ordered Mg0.5Cd0.5PbN2 in I-4
functional: DFT-PBEsol
formation energy: 0.3 eV per atom